CH3CH2CH3 adsorbed on Si-terminated Mo3Si(110); rev-vdW-DF2 (remark: this method missed its lab check on binding energies); harmonic ΔG_ads at 200 °C, 10 Pa: 0.72 eV; harmonic ΔG_ads at 300 °C, 10 Pa: 0.93 eV; harmonic ΔG_ads at 400 °C, 10 Pa: 1.15 eV
Al/Ni-terminated NiAl(110) with adsorbed HF; r²SCAN+rVV10//rev-vdW-DF2 (remark: the same calculation in rev-vdW-DF2 missed its lab check on binding energies); harmonic ΔG_ads at 200 °C, 10 Pa: 0.66 eV; harmonic ΔG_ads at 300 °C, 10 Pa: 0.85 eV; harmonic ΔG_ads at 400 °C, 10 Pa: 1.03 eV
Al(N(CH3)2)2Cp adsorbed on Al/Ir-terminated IrAl(110); r²SCAN+rVV10//rev-vdW-DF2 (remark: the same calculation in rev-vdW-DF2 missed its lab check on binding energies); harmonic ΔG_ads at 200 °C, 10 Pa: -2.51 eV; harmonic ΔG_ads at 300 °C, 10 Pa: -2.15 eV; harmonic ΔG_ads at 400 °C, 10 Pa: -1.80 eV
N₂ on Si-terminated TaSi₂(10-12); r²SCAN+rVV10//rev-vdW-DF2 (remark: the same calculation in rev-vdW-DF2 missed its lab check on binding energies); harmonic ΔG_ads at 200 °C, 10 Pa: 0.70 eV; harmonic ΔG_ads at 300 °C, 10 Pa: 0.93 eV; harmonic ΔG_ads at 400 °C, 10 Pa: 1.15 eV
AlCl adsorbed on the Mo(321) surface; rev-vdW-DF2 (remark: this method missed its lab check on binding energies); harmonic ΔG_ads at 200 °C, 10 Pa: -2.40 eV; harmonic ΔG_ads at 300 °C, 10 Pa: -2.16 eV; harmonic ΔG_ads at 400 °C, 10 Pa: -1.92 eV
MoOCl₂ adsorbed on tetragonal MoSi₂(110) with mixed Mo/Si termination; RPBE//rev-vdW-DF2 (remark: the same calculation in rev-vdW-DF2 missed its lab check on binding energies); harmonic ΔG_ads at 200 °C, 10 Pa: -1.17 eV; harmonic ΔG_ads at 300 °C, 10 Pa: -0.85 eV; harmonic ΔG_ads at 400 °C, 10 Pa: -0.54 eV
Ni(CO)₄ adsorbed on the Ni(111) surface; rev-vdW-DF2 (remark: this method missed its lab check on binding energies; some starts fell apart, so it may be short-lived); harmonic ΔG_ads at 200 °C, 10 Pa: -1.46 eV; harmonic ΔG_ads at 300 °C, 10 Pa: -1.19 eV; harmonic ΔG_ads at 400 °C, 10 Pa: -0.93 eV
cyclo[CH(SiI3)CHCHCHCH] adsorbed on Si-terminated CoSi2(111); r²SCAN+rVV10//rev-vdW-DF2 (remark: the same calculation in rev-vdW-DF2 missed its lab check on binding energies); harmonic ΔG_ads at 200 °C, 10 Pa: 0.27 eV; harmonic ΔG_ads at 300 °C, 10 Pa: 0.59 eV; harmonic ΔG_ads at 400 °C, 10 Pa: 0.92 eV
CH3NH2 adsorbed on Ni/Si-terminated NiSi(111); RPBE//rev-vdW-DF2 (remark: the same calculation in rev-vdW-DF2 missed its lab check on binding energies); harmonic ΔG_ads at 200 °C, 10 Pa: 0.42 eV; harmonic ΔG_ads at 300 °C, 10 Pa: 0.66 eV; harmonic ΔG_ads at 400 °C, 10 Pa: 0.91 eV
N₂ adsorbate on PtSi(011) with Si termination, indexed with axes b < a < c; optB88-vdW//rev-vdW-DF2 (remark: the same calculation in rev-vdW-DF2 missed its lab check on binding energies); harmonic ΔG_ads at 200 °C, 10 Pa: 0.72 eV; harmonic ΔG_ads at 300 °C, 10 Pa: 0.89 eV; harmonic ΔG_ads at 400 °C, 10 Pa: 1.06 eV
SiCl₂ adsorbed on the Ru(0001) surface; RPBE//rev-vdW-DF2 (remark: the same calculation in rev-vdW-DF2 missed its lab check on binding energies); harmonic ΔG_ads at 200 °C, 10 Pa: -1.19 eV; harmonic ΔG_ads at 300 °C, 10 Pa: -0.93 eV; harmonic ΔG_ads at 400 °C, 10 Pa: -0.68 eV
SiH₂F₂/RhSi(011) (MnP-type, Si-terminated, axes b < a < c); optB88-vdW//rev-vdW-DF2 (remark: the same calculation in rev-vdW-DF2 missed its lab check on binding energies; some starts fell apart, so it may be short-lived); harmonic ΔG_ads at 200 °C, 10 Pa: 0.67 eV; harmonic ΔG_ads at 300 °C, 10 Pa: 0.91 eV; harmonic ΔG_ads at 400 °C, 10 Pa: 1.15 eV
Co/Si-terminated CoSi(100) with adsorbed PF₃; r²SCAN+rVV10//rev-vdW-DF2 (remark: the same calculation in rev-vdW-DF2 missed its lab check on binding energies; the slab's lower magnetic state isn't used); harmonic ΔG_ads at 200 °C, 10 Pa: -0.94 eV; harmonic ΔG_ads at 300 °C, 10 Pa: -0.69 eV; harmonic ΔG_ads at 400 °C, 10 Pa: -0.45 eV
Ti(N(CH3)2)4 adsorbed on Si-terminated C54-TiSi2(111); optB88-vdW//rev-vdW-DF2 (remark: the same calculation in rev-vdW-DF2 missed its lab check on binding energies); harmonic ΔG_ads at 200 °C, 10 Pa: -0.08 eV; harmonic ΔG_ads at 300 °C, 10 Pa: 0.29 eV; harmonic ΔG_ads at 400 °C, 10 Pa: 0.66 eV
CH₃CHO adsorbed on the W(110) surface; optB88-vdW//rev-vdW-DF2 (remark: the same calculation in rev-vdW-DF2 missed its lab check on binding energies); harmonic ΔG_ads at 200 °C, 10 Pa: -0.81 eV; harmonic ΔG_ads at 300 °C, 10 Pa: -0.54 eV; harmonic ΔG_ads at 400 °C, 10 Pa: -0.26 eV
Al/Sc-terminated Al₃Sc(111) with adsorbed CH₃NCCH₂; RPBE//rev-vdW-DF2 (remark: the same calculation in rev-vdW-DF2 missed its lab check on binding energies); harmonic ΔG_ads at 200 °C, 10 Pa: 0.05 eV; harmonic ΔG_ads at 300 °C, 10 Pa: 0.34 eV; harmonic ΔG_ads at 400 °C, 10 Pa: 0.63 eV